Simulation summary

| compound | space group | functional | result |
|---|---|---|---|
| AlWV | Cmcm, no. 63 | r2SCAN | vanadium 3d density of states at the Fermi energy per eV per vanadium atom 0.56; tungsten 5d density of states at the Fermi energy per eV per tungsten atom 0.32; aluminum 3p density of states at the Fermi energy per eV per aluminum atom 0.087 |
| Hf4MnGa3 | Pmm2 | r2SCAN | hafnium 5d density of states at the Fermi energy per eV per hafnium atom 0.81; manganese 3d density of states at the Fermi energy per eV per manganese atom 0.56; gallium 4s density of states at the Fermi energy per eV per gallium atom 0.008; gallium 4p density of states at the Fermi energy per eV per gallium atom 0.19 |
| Mn₂OF₃ | C2/m, no. 12 | r2SCAN+U | manganese 3d density of states at the Fermi energy per eV per manganese atom 0.20; oxygen 2p density of states at the Fermi energy per eV per oxygen atom 0.21; fluorine 2p density of states at the Fermi energy per eV per fluorine atom 0.037 |
| AuGeTe | Pmn2₁, no. 31 | r2SCAN+rVV10 | gold 5d density of states at the Fermi energy per eV per gold atom 0.12; germanium 4s density of states at the Fermi energy per eV per germanium atom 0.096; germanium 4p density of states at the Fermi energy per eV per germanium atom 0.29; tellurium 5s density of states at the Fermi energy per eV per tellurium atom 0.010; tellurium 5p density of states at the Fermi energy per eV per tellurium atom 0.35 |
| LaAuZn2Ge | I4mm | r2SCAN | lanthanum 5d density of states at the Fermi energy per eV per lanthanum atom 0.88; lanthanum 4f density of states at the Fermi energy per eV per lanthanum atom 0.11; gold 5d density of states at the Fermi energy per eV per gold atom 0.075; zinc 3d density of states at the Fermi energy per eV per zinc atom 0.008; germanium 4s density of states at the Fermi energy per eV per germanium atom 0.029; germanium 4p density of states at the Fermi energy per eV per germanium atom 0.23 |
| KGe₂Cl₆ | C2/m, no. 12 | r2SCAN+rVV10 | germanium 4s density of states at the Fermi energy per eV per germanium atom 0.16; germanium 4p density of states at the Fermi energy per eV per germanium atom 0.076; chlorine 3p density of states at the Fermi energy per eV per chlorine atom 0.077 |
| Mg3Rh2Si3 | Pnma | r2SCAN | rhodium 4d density of states at the Fermi energy per eV per rhodium atom 0.40; silicon 3p density of states at the Fermi energy per eV per silicon atom 0.49 |
| Au₅Ag₂ | C2/c, no. 15 | r2SCAN | silver 4d density of states at the Fermi energy per eV per silver atom 0.049; gold 5d density of states at the Fermi energy per eV per gold atom 0.079 |
| Ir₄Y₃Ge₁₃ | Pm3̄n, no. 223 | r2SCAN | yttrium 4d density of states at the Fermi energy per eV per yttrium atom 0.35; iridium 5d density of states at the Fermi energy per eV per iridium atom 0.24; germanium 4s density of states at the Fermi energy per eV per germanium atom 0.048; germanium 4p density of states at the Fermi energy per eV per germanium atom 0.29 |
| GaCoCu₂ | F4̄3m, no. 216 | r2SCAN | copper 3d density of states at the Fermi energy per eV per copper atom 0.10; cobalt 3d density of states at the Fermi energy per eV per cobalt atom 0.65; gallium 4s density of states at the Fermi energy per eV per gallium atom 0.041; gallium 4p density of states at the Fermi energy per eV per gallium atom 0.26 |
| AgSr₂ | I4/mcm, no. 140 | r2SCAN | strontium 4d density of states at the Fermi energy per eV per strontium atom 0.83; silver 4d density of states at the Fermi energy per eV per silver atom 0.026 |
| PbMg₂ | Pnma, no. 62 | r2SCAN | lead 6s density of states at the Fermi energy per eV per lead atom 0.013; lead 6p density of states at the Fermi energy per eV per lead atom 0.40 |
| Co₆MgAs₃P | P6̄m2, no. 187 | r2SCAN | cobalt 3d density of states at the Fermi energy per eV per cobalt atom 0.44; arsenic 4s density of states at the Fermi energy per eV per arsenic atom 0.020; arsenic 4p density of states at the Fermi energy per eV per arsenic atom 0.15; phosphorus 3p density of states at the Fermi energy per eV per phosphorus atom 0.097 |
| Ga₂ZnCoLa | P4/mmm, no. 123 | r2SCAN | lanthanum 5d density of states at the Fermi energy per eV per lanthanum atom 0.24; lanthanum 4f density of states at the Fermi energy per eV per lanthanum atom 0.029; cobalt 3d density of states at the Fermi energy per eV per cobalt atom 0.23; zinc 3d density of states at the Fermi energy per eV per zinc atom 0.004; gallium 4s density of states at the Fermi energy per eV per gallium atom 0.002; gallium 4p density of states at the Fermi energy per eV per gallium atom 0.12 |
| AlCu₃ | I4/mmm, no. 139 | r2SCAN | copper 3d density of states at the Fermi energy per eV per copper atom 0.089; aluminum 3p density of states at the Fermi energy per eV per aluminum atom 0.44 |
| RhRuTiHf | F4̄3m, no. 216 | r2SCAN | hafnium 5d density of states at the Fermi energy per eV per hafnium atom 0.50; titanium 3d density of states at the Fermi energy per eV per titanium atom 1.17; ruthenium 4d density of states at the Fermi energy per eV per ruthenium atom 0.50; rhodium 4d density of states at the Fermi energy per eV per rhodium atom 0.93 |
| Ru₄TaZr₃ | Pmmm, no. 47 | r2SCAN | zirconium 4d density of states at the Fermi energy per eV per zirconium atom 0.31; tantalum 5d density of states at the Fermi energy per eV per tantalum atom 0.49; ruthenium 4d density of states at the Fermi energy per eV per ruthenium atom 0.53 |
| Al₂FeTi₆ | P6̄2m, no. 189 | r2SCAN | titanium 3d density of states at the Fermi energy per eV per titanium atom 1.10; iron 3d density of states at the Fermi energy per eV per iron atom 0.58; aluminum 3p density of states at the Fermi energy per eV per aluminum atom 0.25 |
| Au₃Pd₃Mg | P6₃/m, no. 176 | r2SCAN | palladium 4d density of states at the Fermi energy per eV per palladium atom 0.28; gold 5d density of states at the Fermi energy per eV per gold atom 0.088 |
| Al₂Ga₄Sr | Immm, no. 71 | r2SCAN | strontium 4d density of states at the Fermi energy per eV per strontium atom 0.51; gallium 4s density of states at the Fermi energy per eV per gallium atom 0.037; gallium 4p density of states at the Fermi energy per eV per gallium atom 0.21; aluminum 3p density of states at the Fermi energy per eV per aluminum atom 0.20 |
| AlZn₈ | I4/mmm, no. 139 | r2SCAN | zinc 3d density of states at the Fermi energy per eV per zinc atom 0.009; aluminum 3p density of states at the Fermi energy per eV per aluminum atom 0.33 |
| Rh₆Ni₂Nb | C2/m, no. 12 | r2SCAN | niobium 4d density of states at the Fermi energy per eV per niobium atom 0.43; nickel 3d density of states at the Fermi energy per eV per nickel atom 1.24; rhodium 4d density of states at the Fermi energy per eV per rhodium atom 1.09 |
| Cu₅Ni₅La₂ | Pmmm, no. 47 | r2SCAN | lanthanum 5d density of states at the Fermi energy per eV per lanthanum atom 0.42; lanthanum 4f density of states at the Fermi energy per eV per lanthanum atom 0.044; nickel 3d density of states at the Fermi energy per eV per nickel atom 0.36; copper 3d density of states at the Fermi energy per eV per copper atom 0.084 |
| Au₃MgSr₃ | C2/m, no. 12 | r2SCAN | strontium 4d density of states at the Fermi energy per eV per strontium atom 0.57; gold 5d density of states at the Fermi energy per eV per gold atom 0.036 |
| Zn₅Co₂Ti₄ | P2/m, no. 10 | r2SCAN | titanium 3d density of states at the Fermi energy per eV per titanium atom 0.99; cobalt 3d density of states at the Fermi energy per eV per cobalt atom 0.37; zinc 3d density of states at the Fermi energy per eV per zinc atom 0.014 |
| Al₄Fe₈Y | I4/mmm, no. 139 | r2SCAN | yttrium 4d density of states at the Fermi energy per eV per yttrium atom 0.46; iron 3d density of states at the Fermi energy per eV per iron atom 0.64; aluminum 3p density of states at the Fermi energy per eV per aluminum atom 0.34 |
| ZrHfAs₂Te₂ | Imm2, no. 44 | r2SCAN | hafnium 5d density of states at the Fermi energy per eV per hafnium atom 0.13; zirconium 4d density of states at the Fermi energy per eV per zirconium atom 0.15; arsenic 4s density of states at the Fermi energy per eV per arsenic atom 0.001; arsenic 4p density of states at the Fermi energy per eV per arsenic atom 0.096; tellurium 5s density of states at the Fermi energy per eV per tellurium atom 0.002; tellurium 5p density of states at the Fermi energy per eV per tellurium atom 0.12 |
| NiCu₂Se₄ | P1̄, no. 2 | r2SCAN | copper 3d density of states at the Fermi energy per eV per copper atom 0.29; nickel 3d density of states at the Fermi energy per eV per nickel atom 0.53; selenium 4p density of states at the Fermi energy per eV per selenium atom 0.53 |
| La3In4Ge | I4/mcm | r2SCAN | lanthanum 5d density of states at the Fermi energy per eV per lanthanum atom 0.83; lanthanum 4f density of states at the Fermi energy per eV per lanthanum atom 0.11; indium 5s density of states at the Fermi energy per eV per indium atom 0.036; indium 5p density of states at the Fermi energy per eV per indium atom 0.43; germanium 4s density of states at the Fermi energy per eV per germanium atom 0.004; germanium 4p density of states at the Fermi energy per eV per germanium atom 0.90 |
| Ag₃Zr₄ | I4/mmm, no. 139 | r2SCAN | zirconium 4d density of states at the Fermi energy per eV per zirconium atom 0.57; silver 4d density of states at the Fermi energy per eV per silver atom 0.038 |
| SnCoAs | Pmn2₁, no. 31 | r2SCAN | cobalt 3d density of states at the Fermi energy per eV per cobalt atom 0.66; tin 5s density of states at the Fermi energy per eV per tin atom 0.028; tin 5p density of states at the Fermi energy per eV per tin atom 0.44; arsenic 4s density of states at the Fermi energy per eV per arsenic atom 0.028; arsenic 4p density of states at the Fermi energy per eV per arsenic atom 0.51 |
| AlY | Cmcm, no. 63 | r2SCAN | yttrium 4d density of states at the Fermi energy per eV per yttrium atom 0.89; aluminum 3p density of states at the Fermi energy per eV per aluminum atom 0.34 |